When WMo3Se2Te6 [P3m1] is calculated with DFT-PBE, the calculated widest band gap in the vicinity of the Fermi level is 0.263 eV and the calculated energy separation between the highest filled and lowest empty states is 0.263 eV. When a zinc germanium nitride(11-20) slab [R3m, rhombohedral] (6.4 Å thin film) is calculated with SevenNet-0 (machine-learned potential), the E_surf is 1.07 J m⁻². When a bismuth antimonide(11-20) slab [R3m, rhombohedral] (6.7 Å thin film) is calculated with SevenNet-l3i5 (machine-learned potential), the E_surf is 0.40 J m⁻². We ran r2SCAN+rVV10 on a Ni-on-Ru substitution (NiRu) in TaRuCoAl [P4mm, tetragonal] (1 out of 8) and found that its electronic DOS in a window of about ±0.4 eV centered on the Fermi energy is 0.605 states/eV per atom. When a (100) film of NiSi (about 10 Å thick, with Ge for the outermost Si) is calculated with DFT-PBE, the work function Φ is 4.64 eV. When an o-zirconium ruthenium phosphide(001) slab (7.3 Å thin film) is calculated with DFT-PBEsol, the work function Φ is 3.51 eV. When a h-magnesium oxide(11-20) slab (5.3 Å thin film) is calculated with DFT-PBE, the E_surf is 1.16 J m⁻². When MgO (Fm-3m) is measured, the surface energy is 1.2 J/m² (298 K). We ran DFT-PBE on a neutral Ag vacancy in CaAg2P2 [I4/mmm] (25-atom cell) and found that its electronic DOS in a window of about ±0.4 eV centered on the Fermi energy is 0.276 states/eV per atom. When a neutral Fe vacancy (next to 8 Fe) in Fe3Si [Fm-3m] (32-atom cell) is calculated with DFT (LDA) (remark: doubtful), the net spin magnetisation per cell is 24.12 μB. When neutral N in an interstitial position (N_{i}) in fcc iridium [Fm-3m, cubic] (27-atom cell, μi = μi(pure element)) is calculated with DFT-PBEsol, the formation energy is 3.39 eV. When ZnCdTe2 [Pmc21] is calculated with DFT (r2SCAN) (remark: doubtful: it includes the strain energy of another functional's geometry), the E_mix (ref. CdTe and ZnTe, both P63mc) is 8.338 meV atom⁻¹. We ran PBE+D3(BJ) on the (11-20) surface of CdZn2SSe2 [P3m1] (10.1 Å film) and found that its valence band maximum below the vacuum level is 5.74 eV.